DFT results

Cl5O6Si2Sm3 (space group C2/m) was studied in r²SCAN, where its Si–O nearest-neighbor distance equals 1.61 Å, its Sm–O nearest-neighbor distance equals 2.28 Å and its Sm–Cl nearest-neighbor distance equals 2.71 Å.